Calculated properties

## amorphous InGaO_x (In/Ga = 2/1), O atom (bonded to 1 In and 2 Ga; 2.73 Å from the defect) at an O vacancy (charge +2; the missing O was bonded to 2 In and 2 Ga; nearest metals Ga at 2.3 Å, Ga at 2.3 Å, In at 2.4 Å, In at 2.4 Å and In at 3.6 Å)
r2SCAN results
remark: not checked against measurements; a learned potential made the glass; without the cell's charged background, about 0.2 eV higher per unit of positive charge; with the core hole its sign may differ
initial-state contribution to the O 1s binding energy shift from the average over O atoms in the defect-free film: 0.40 eV
initial-state O 1s core-level binding energy shift relative to the same atom in the defect-free structure: 0.14 eV

## amorphous In-Zn oxide (In:Zn = 1:2), O atom (bonded to 2 In and 2 Zn; 3.13 Å from the defect) at an O vacancy holding two H (charge 0; as two H on metals; the missing O was bonded to 1 In and 3 Zn; nearest metals Zn at 1.9 Å, Zn at 2.0 Å, In at 2.1 Å, Zn at 2.7 Å and Zn at 2.9 Å)
r2SCAN results
remark: not checked against measurements; a learned potential made the glass; with the core hole its sign may differ
initial-state contribution to the O 1s binding energy shift from the average over O atoms in the defect-free film: 0.31 eV
initial-state O 1s core-level binding energy shift relative to the same atom in the defect-free structure: 0.01 eV

## amorphous In-Zn oxide (In:Zn = 2:1), O atom (bonded to 3 In; 3.09 Å from the defect) at interstitial H (charge +1; as a hydroxyl; nearest metals In at 2.6 Å, In at 2.6 Å, In at 2.9 Å, In at 3.4 Å and In at 3.5 Å)
r2SCAN results
remark: not checked against measurements; a learned potential made the glass; without the cell's charged background, about 0.2 eV higher per unit of positive charge; with the core hole its sign may differ
initial-state contribution to the O 1s binding energy shift from the average over O atoms in the defect-free film: 0.06 eV
initial-state O 1s core-level binding energy shift relative to the same atom in the defect-free structure: -0.05 eV

## amorphous GaZnO_x (Ga/Zn = 1/2), O atom (bonded to 1 Ga and 2 Zn; 3.18 Å from the defect) at an O vacancy with one H 2.1 Å away (charge +1; as H on metal; the missing O was bonded to 3 Ga; the metals nearest to the vacant site are Ga at 1.9 Å, Ga at 2.2 Å, Ga at 2.4 Å, Zn at 2.6 Å and Zn at 2.7 Å)
r2SCAN results
remark: not checked against measurements; a learned potential made the glass; without the cell's charged background, about 0.2 eV higher per unit of positive charge; with the core hole its sign may differ
initial-state contribution to the O 1s binding energy shift from the average over O atoms in the defect-free film: -0.34 eV
initial-state O 1s core-level binding energy shift relative to the same atom in the defect-free structure: 0.25 eV

## amorphous In-Ga-Zn-O (In:Ga:Zn = 2:3:1), O atom (bonded to 2 In and 1 Ga; 3.13 Å from the defect) at an O vacancy (charge +2; the missing O was bonded to 1 In and 2 Ga; nearest metals Ga at 1.9 Å, Ga at 2.3 Å, In at 2.5 Å, In at 3.0 Å and Ga at 3.2 Å)
r2SCAN results
remark: not checked against measurements; a learned potential made the glass; without the cell's charged background, about 0.2 eV higher per unit of positive charge; with the core hole its sign may differ
initial-state contribution to the O 1s binding energy shift from the average over O atoms in the defect-free film: -0.18 eV
initial-state O 1s core-level binding energy shift relative to the same atom in the defect-free structure: 0.23 eV

## amorphous GaZnO_x (Ga/Zn = 1/1), O atom (bonded to 2 Ga and 1 Zn; 2.03 Å from the defect) at an O vacancy holding one H (charge +1; as H on metal; the missing O was bonded to 2 Ga and 1 Zn; nearest metals Ga at 1.8 Å, Ga at 1.9 Å, Zn at 2.6 Å, Zn at 2.9 Å and Ga at 3.3 Å)
r2SCAN results
remark: not checked against measurements; a learned potential made the glass; without the cell's charged background, about 0.2 eV higher per unit of positive charge; with the core hole its sign may differ
initial-state contribution to the O 1s binding energy shift from the average over O atoms in the defect-free film: 0.21 eV
initial-state O 1s core-level binding energy shift relative to the same atom in the defect-free structure: 0.31 eV

## amorphous InGaO_x (In/Ga = 1/5), O atom (bonded to 1 In and 2 Ga; 3.17 Å from the defect) at interstitial H (charge +1; as a hydroxyl; nearest metals Ga at 2.4 Å, Ga at 2.5 Å, Ga at 2.6 Å, In at 2.8 Å and Ga at 2.8 Å)
r2SCAN results
remark: not checked against measurements; a learned potential made the glass; without the cell's charged background, about 0.2 eV higher per unit of positive charge; with the core hole its sign may differ
initial-state contribution to the O 1s binding energy shift from the average over O atoms in the defect-free film: 0.19 eV
initial-state O 1s core-level binding energy shift relative to the same atom in the defect-free structure: 0.06 eV

## amorphous InZnO_x (In/Zn = 5/1), O atom (bonded to 2 In and 2 Zn; 3.02 Å from the defect) at interstitial H (charge -1; as H on metal; nearest metals In at 1.8 Å, Zn at 1.9 Å, In at 2.8 Å, Zn at 2.9 Å and In at 2.9 Å)
r2SCAN results
remark: not checked against measurements; a learned potential made the glass; usually not the lowest form at this charge; without the cell's charged background, about 0.2 eV higher per unit of positive charge; with the core hole its sign may differ
initial-state contribution to the O 1s binding energy shift from the average over O atoms in the defect-free film: -0.09 eV
initial-state O 1s core-level binding energy shift relative to the same atom in the defect-free structure: 0.04 eV

## amorphous InGaO_x (In/Ga = 1/2), O atom (bonded to 1 In and 2 Ga; to 2 In and 2 Ga without the defect; 3.20 Å from the defect) at an O vacancy holding two H (charge 0; as two H on metals; the missing O was bonded to 2 In and 1 Ga; nearest metals Ga at 1.9 Å, Ga at 2.7 Å, In at 2.9 Å, Ga at 3.2 Å and In at 3.3 Å)
r2SCAN results
remark: not checked against measurements; a learned potential made the glass; with the core hole its sign may differ
initial-state contribution to the O 1s binding energy shift from the average over O atoms in the defect-free film: -0.98 eV
initial-state O 1s core-level binding energy shift relative to the same atom in the defect-free structure: -0.42 eV

## amorphous In-Zn oxide (In:Zn = 1:1), O atom (bonded to 2 In and 1 Zn; 3.98 Å from the defect) at an O vacancy with one H 2.2 Å away (charge -1; as H on metal; the missing O was bonded to 2 In and 1 Zn; the metals nearest to the vacant site are Zn at 1.7 Å, In at 1.7 Å, In at 1.9 Å, Zn at 3.1 Å and Zn at 3.5 Å)
r2SCAN results
remark: not checked against measurements; a learned potential made the glass; it may ionize in a larger cell; metals trap two of the electrons, and in HSE06 such forms are almost never as stable as charge +1; without the cell's charged background, about 0.2 eV higher per unit of positive charge; with the core hole its sign may differ
initial-state contribution to the O 1s binding energy shift from the average over O atoms in the defect-free film: -0.53 eV
initial-state O 1s core-level binding energy shift relative to the same atom in the defect-free structure: -0.18 eV

## amorphous InZnO_x (In/Zn = 1/5), O atom (bonded to 1 In and 3 Zn; to 4 Zn without the defect; 1.91 Å from the defect) at interstitial H (charge -1; as a hydroxyl; nearest metals Zn at 2.3 Å, Zn at 2.3 Å, Zn at 2.6 Å, In at 2.6 Å and In at 2.6 Å)
r2SCAN results
remark: not checked against measurements; a learned potential made the glass; metals trap two of the electrons, and in HSE06 such forms are almost never as stable as charge +1; without the cell's charged background, about 0.2 eV higher per unit of positive charge; with the core hole its sign may differ
initial-state contribution to the O 1s binding energy shift from the average over O atoms in the defect-free film: 0.42 eV
initial-state O 1s core-level binding energy shift relative to the same atom in the defect-free structure: 0.34 eV

## amorphous In-Ga-Zn oxide (In:Ga:Zn = 1:4:1), O atom (bonded to 1 In, 1 Ga and 1 Zn; 2.57 Å from the defect) at an O vacancy holding two H (charge 0; as two H on metals; the missing O was bonded to 1 In, 1 Ga and 1 Zn; nearest metals Ga at 1.7 Å, Zn at 2.1 Å, In at 2.3 Å, Ga at 3.3 Å and Ga at 3.7 Å)
r2SCAN results
remark: not checked against measurements; a learned potential made the glass; with the core hole its sign may differ
initial-state contribution to the O 1s binding energy shift from the average over O atoms in the defect-free film: -0.43 eV
initial-state O 1s core-level binding energy shift relative to the same atom in the defect-free structure: -0.28 eV

## amorphous Ga-Zn oxide (Ga:Zn = 5:1), O atom (bonded to 2 Ga and 1 Zn; 2.97 Å from the defect) at interstitial H (charge -1; as a hydroxyl; nearest metals Ga at 2.4 Å, Ga at 2.5 Å, Ga at 2.6 Å, Ga at 2.6 Å and Ga at 2.9 Å)
r2SCAN results
remark: not checked against measurements; a learned potential made the glass; metals trap two of the electrons; includes a lasting rearrangement of the glass; without the cell's charged background, about 0.2 eV higher per unit of positive charge; with the core hole its sign may differ
initial-state contribution to the O 1s binding energy shift from the average over O atoms in the defect-free film: -0.02 eV
initial-state O 1s core-level binding energy shift relative to the same atom in the defect-free structure: -0.21 eV

## low-density a-InGaZnO4 model with ρ = 4.75 g·cm⁻³, O atom (neighbours Zn at 1.90 Å (which has 4 O), Zn at 1.95 Å (4 O), In at 2.08 Å (5 O), Zn at 2.15 Å (3 O); 3.63 Å from the defect) at an O vacancy with one H 4.3 Å away (charge +1; as H on metal; the missing O was bonded to 2 In and 1 Ga; the metals nearest to the vacant site are Ga at 1.9 Å, In at 2.4 Å, In at 2.9 Å, Zn at 3.3 Å and Zn at 4.0 Å)
r2SCAN results
remark: not checked against measurements; a learned potential made the glass; without the cell's charged background, about 0.2 eV higher per unit of positive charge; with the core hole its sign may differ
initial-state contribution to the O 1s binding energy shift from the average over O atoms in the defect-free film: -0.17 eV
initial-state O 1s core-level binding energy shift relative to the same atom in the defect-free structure: 0.76 eV

## amorphous InGaO_x (In/Ga = 1/1), O atom (bonded to 2 In and 1 Ga; 2.87 Å from the defect) at an O vacancy holding two H (charge +2; as one H on metal and a hydroxyl; the missing O was bonded to 3 Ga; nearest metals Ga at 1.9 Å, Ga at 2.0 Å, Ga at 2.4 Å, In at 3.3 Å and Ga at 3.3 Å)
r2SCAN results
remark: not checked against measurements; a learned potential made the glass; without the cell's charged background, about 0.2 eV higher per unit of positive charge; with the core hole its sign may differ
initial-state contribution to the O 1s binding energy shift from the average over O atoms in the defect-free film: 0.20 eV
initial-state O 1s core-level binding energy shift relative to the same atom in the defect-free structure: 0.27 eV

## amorphous In-Zn oxide (In:Zn = 1:3), O atom (bonded to 1 In and 2 Zn; to 1 In and 3 Zn without the defect; 2.84 Å from the defect) at interstitial H (charge -1; as H on metal; nearest metals Zn at 1.6 Å, Zn at 1.7 Å, In at 3.0 Å, Zn at 3.0 Å and In at 3.1 Å)
r2SCAN results
remark: not checked against measurements; a learned potential made the glass; the structure isn't a minimum in HSE06; usually not the lowest form at this charge; without the cell's charged background, about 0.2 eV higher per unit of positive charge; with the core hole its sign may differ
initial-state contribution to the O 1s binding energy shift from the average over O atoms in the defect-free film: -0.05 eV
initial-state O 1s core-level binding energy shift relative to the same atom in the defect-free structure: -0.34 eV